Computed values

4Hb-TaS2 (space group P63/mmc), -2.25% biaxial strain in the (11-20) plane by HSE06+D3(BJ) => minimum optical phonon frequency ω_min at the Γ point (imaginary modes negative) 31.13 cm^-1